When the gas-phase reaction Si(CH3)3(N(CH3)2) + PH3 → CH3N(CH3)Si(CH3)2PH2 + CH4 is calculated with PBE0-D3(BJ)//ωB97X-D3(BJ) (remark: the same calculation in ωB97M-V missed its lab check on activation energies), the enthalpy of the singlet transition state relative to the separated reactants at 298 K is 239.6 kJ mol⁻¹.
When the gas-phase reaction Hf(CH3)2Cp2 + SiH(NH2)3 → HfH(CH3)2Cp + Si(NH2)3(cyclo[CHCHCHCHCH]) (second reactant: a molecular model of a hydride on nitride; surface modeled: silicon nitride) is calculated with PW6B95-D3(BJ)//ωB97X-D3(BJ) (remark: not checked against measurements; the saddle lies below the separated products; another of the model's groups binds in the highest saddle, which may lie too low), the enthalpy of the singlet transition state relative to the separated reactants at 298 K is 131.0 kJ mol⁻¹.
We ran PBE0-D3(BJ)//ωB97X-D3(BJ) on the Si(CH2)(CH3)3 + NH3 abstraction channel of the gas-phase Si(CH3)4 + NH2 reaction (remark: the same calculation in ωB97M-V missed its lab check on activation energies) and found that its ΔH‡ (298 K, doublet path, vs. separated reactants) is 17.1 kJ mol⁻¹.
When the gas-phase protolysis SiH(N(CH3)2)3 + HI → SiI(N(CH3)2)3 + H2 is calculated with r2SCAN-D4//ωB97X-D3(BJ) (remark: the same calculation in ωB97M-V missed its lab check on activation energies; a far lower saddle may exist), the enthalpy of the singlet transition state relative to the separated reactants at 298 K is 87.6 kJ mol⁻¹.
When the gas-phase formation of SiF2(CH2CH3)2 and Zn(C2H5)F from SiF3CH2CH3 and Zn(C2H5)2 via ligand exchange is calculated with r2SCAN-D4//ωB97X-D3(BJ) (remark: not checked against measurements), the enthalpy of the singlet transition state relative to the separated reactants at 298 K is 93.3 kJ mol⁻¹.
We ran ωB97M-V//ωB97X-D3(BJ) on the gas-phase reaction HfCp2Cl2 + Si(NH2)4 → Hf(NH2)CpCl2 + Si(NH2)3(cyclo[CHCHCHCHCH]) (second reactant: a molecular model of an amino group; surface modeled: silicon nitride) (remark: not checked against measurements; the saddle lies below the separated products; another of the model's groups binds in the highest saddle, which may lie too low) and found that its enthalpy of the singlet transition state relative to the separated reactants at 298 K is 110.6 kJ mol⁻¹.
We ran PW6B95-D3(BJ)//ωB97X-D3(BJ) on the gas-phase formation of WH(O)Cl3 and GeH3Cl from WOCl4 and GeH4 via ligand exchange (remark: not checked against measurements; part of the path wasn't followed, so the barrier may be higher) and found that its enthalpy of the singlet transition state relative to the separated reactants at 298 K is 86.2 kJ mol⁻¹.
When the formation of B(CH2)(CH3)2 and HCl from B(CH3)3 and a free Cl atom via gas-phase abstraction is calculated with PW6B95-D3(BJ)//ωB97X-D3(BJ) (remark: the same calculation in ωB97M-V missed its lab check on activation energies; a lower saddle may exist), the ΔH‡ (298 K, doublet path, vs. separated reactants) is -28.7 kJ mol⁻¹.
When the protonolysis reaction RhClI2(g) + HI(g) → RhI3(g) + HCl(g) is calculated with CCSD(T)//ωB97X-D3(BJ) (remark: the same calculation in ωB97M-V missed its lab check on activation energies; a ground state's spin is unsure; its basis overbinds saddles with such heavy atoms, so the barrier is probably too low), the enthalpy of the singlet transition state relative to the separated reactants at 298 K is -45.4 kJ mol⁻¹.
When the gas-phase protolysis Al(C2H5)2(NH2) + NH3 → Al(C2H5)(NH2)2 + C2H6 is calculated with CCSD(T)//ωB97X-D3(BJ) (remark: the same calculation in ωB97M-V missed its lab check on activation energies), the enthalpy of the singlet transition state relative to the separated reactants at 298 K is 35.9 kJ mol⁻¹.
When the formation of SiH(CH2)(CH3)2 and HCl from SiH(CH3)3 and a free Cl atom via gas-phase abstraction is calculated with r2SCAN-D4//ωB97X-D3(BJ) (remark: the same calculation in ωB97M-V missed its lab check on activation energies; the saddle lies below the separated products), the ΔH‡ (298 K, doublet path, vs. separated reactants) is -46.4 kJ mol⁻¹.
We ran PBE0-D3(BJ)//ωB97X-D3(BJ) on the gas-phase reaction CpIn + PH3 → In(PH2) + C5H6 (remark: the same calculation in ωB97M-V missed its lab check on activation energies) and found that its enthalpy of the singlet transition state relative to the separated reactants at 298 K is 102.8 kJ mol⁻¹.